{"compound": "c-BN", "system": "boron-site zirconium (Zr_B), defect charge of +1", "method": "r²SCAN", "Zr displacement from the ideal lattice site [Å]": 0.01}
{"compound": "Ga-doped wurtzite Zn₀.₆₇Mg₀.₃₃O with Ga on 12.5% of cation sites and charge-compensating vacancies on 6.25% of cation sites", "system": "unstressed single-domain crystal, disorder represented by a single Zn₂₃Mg₁₆Ga₆O₄₈ quasirandom cell", "method": "DFT-LDA", "remark": "the same calculation in r2SCAN+rVV10 missed its lab check", "piezoelectric charge coefficient (d33) [pm/V]": 29.7, "piezoelectric charge coefficient (d31) [pm/V]": -12.0, "piezoelectric charge coefficient (d15) [pm/V]": -10.6, "d33,f with in-plane substrate clamping, along c [pm/V]": 12.83}
{"compound": "abstraction reaction SiCl(CH₃)₃ + H → Si(CH₃)₃ + HCl in the gas phase", "method": "PBE0-D3(BJ)//ωB97X-D3(BJ)", "enthalpy change from reactants to products at 298 K [kJ/mol]": 61.2}
{"compound": "alpha-Al₂O₃", "space_group": "No. 167", "system": "aluminum-site iridium (Ir_Al), charge-neutral", "method": "r²SCAN", "Ir displacement from the ideal lattice site [Å]": 0.08}
{"compound": "gas-phase dissociative ionization e⁻ + NiF(acac) → Ni(acac)⁺ + F + 2 e⁻", "system": "acac: acetylacetonato", "method": "B2GP-PLYP-D3(BJ)//ωB97X-D3(BJ)", "remark": "not checked against measurements", "thermodynamic threshold energy at 0 K [eV]": 11.89}
{"compound": "Ge", "system": "substitutional titanium impurity (Ti_Ge), charge-neutral", "method": "r²SCAN + T-matrix and Boltzmann transport", "remark": "this method missed its lab check", "k_L (300 K, defect conc. 1e17 cm⁻³) [W/m-K]": 60.3, "phonon thermal conductivity at 300 K and a defect density of 1 × 10¹⁸ cm⁻³ [W/m-K]": 59.4, "phonon thermal conductivity at 300 K and a defect density of 1 × 10¹⁹ cm⁻³ [W/m-K]": 53.3, "phononic thermal conductivity at 300 K with 1 × 10²⁰ defects per cubic centimeter [W/m-K]": 34.6, "κ_L at 300 K with 1 × 10²¹ defects/cm³ [W/m-K]": 14.2}
{"compound": "oxygen vacancy (V_O) in amorphous indium gallium zinc oxide with In:Ga:Zn = 4:1:1", "system": "sample mean, E_F at the conduction-band edge, referenced to ½O₂", "method": "HSE06 (relaxed in HSE06)", "remark": "a learned potential made the glass; not checked against measurements", "minimum formation energy among the sites for charge +2 [eV]": 1.57, "minimum formation energy among the sites for charge 0 [eV]": 2.43}
{"compound": "one Ru atom filling a single Al vacancy 4.2 Å beneath the Al/Ni-terminated (110) facet of NiAl", "method": "r²SCAN+rVV10 on rescaled rev-vdW-DF2 geometries", "remark": "the same calculation in rev-vdW-DF2 missed its lab check on pure metals", "substitution energy E_sub (Ru on the Al site, elemental solid reference states) [eV]": 2.27}
{"compound": "Si₄O₅N₂ film on the Si(001) substrate", "system": "Si atom (bonded to 2 O at 1.65 to 1.68 Å and 2 Si at 2.42 to 2.61 Å; 2.5 Å from the defect's centre; 0.1 Å into the Si from the interface) at a Si vacancy (charge -1; spin moment 1 μB; 1.8 Å into the Si from the interface) in a stack", "method": "PBEsol ΔSCF on HSE06 geometries", "remark": "atoms' shifts narrowly missed their lab check; one small model of the interface; the frozen core made Si's shifts 12% too large in test molecules", "contribution of initial-state effects to the silicon 2p XPS shift compared with the same atom without the defect [eV]": 0.24, "final-state (screening) contribution to the Si 2p binding energy shift relative to the same atom in the defect-free structure [eV]": -0.06}
{"compound": "α-cristobalite SiO2(101) with 4.9 Si-CH3 per nm²", "system": "surface Si atom (bonded to 3 O, and to F of the adsorbate; 2.3 Å below the adsorbate-free surface's top heavy atom) beside reacted XeF2 (split into CH3FXe (with CH3 from the slab, with no bond to the surface) and F (on Si)), coverage 0.61 per nm²", "method": "PBEsol ΔSCF on r²SCAN+rVV10 geometries", "remark": "its lab check passed, but had no case like this; other products may be lower", "binding energy E_b of the silicon 2p3/2 level with respect to the vacuum level of the surface without adsorbates (calibrated to one measured line) [eV]": 107.89, "silicon 2p3/2 core-electron binding energy shift (ΔCEBE) from the same level in the substrate [eV]": 0.67}
{"compound": "InGaZnO₄ quenched into the amorphous state at 270 K ps⁻¹", "system": "Zn atom (bonded to 3 O; to 4 O without the defect; 2.58 Å from the defect) at an O vacancy (charge 0; the missing O was bonded to 1 In, 1 Ga and 2 Zn; nearest metals Ga at 1.7 Å, In at 1.8 Å, Zn at 2.5 Å, Zn at 2.6 Å and Ga at 3.4 Å)", "method": "r²SCAN", "remark": "not checked against measurements; a learned potential made the glass; with the core hole its sign may differ", "initial-state ΔBE(Zn 1s) vs. the Zn mean in the defect-free film [eV]": 0.09, "ΔE_B(Zn 1s, initial state) with respect to the same site in the defect-free cell [eV]": 0.71}
{"compound": "the gas-phase dissociative electron attachment e⁻ + PdOCl → PdCl + O⁻", "method": "ωB97M-V//ωB97X-D3(BJ)", "remark": "not checked against measurements; unsure, as CCSD(T) disagrees", "thermodynamic threshold energy at 0 K [eV]": 0.73}